Simulation summary

La on Hf's site in a stack of monoclinic HfO2(010) between TiN(001) electrodes, 8.3 Å from the electrode's outer plane at interface 1, in the monoclinic HfO2, at a site bonded to 7 O, 9.4×10¹³ per cm² by r2SCAN (remark: one site in one model) → defect charge state with EF aligned to the electrode Fermi level -1 e, number of electrons the electrode gains from the defect, from Bader analysis -0.43, qB(La), the net Bader charge 2.14 e, nearest-neighbor distance of the La atom, to O 2.24 Å